Simulation summary

Compound; System; Theory; Remark; Adsorption energy before reaction (negative if bound) [eV]; Reaction energy (from the separated reactants to the separated products) [eV]; Reaction energy (from the separated reactants to the separated products, at the best site found) [eV]; Reaction energy (from the separated reactants to the adsorbed products, before desorption) [eV]; Desorption energy of the gaseous product [eV]
hydroxylated α-cristobalite SiO2(101) with 4.9 single silanols per nm²; reaction Ni(CO)4 → Ni(CO)3* + CO (neutral ligand's displacement), surface supercell of 1.63 nm²; rev-vdW-DF2//r²SCAN+rVV10; not checked against measurements; -0.38; 0.85; 0.72; 0.72; 0.13